Simulation summary

| Crystal | Case | Method | Remark | Segregation energy at the most stable site, relative to a substitutional site in bulk Ru (negative = favorable segregation) [eV] |
|---|---|---|---|---|
| Ta solute at the (10-11)[1-210] symmetrical tilt grain boundary in hcp Ru | one solute atom per 0.66 nm² | r2SCAN meta-GGA | this method missed its lab check | -0.37 |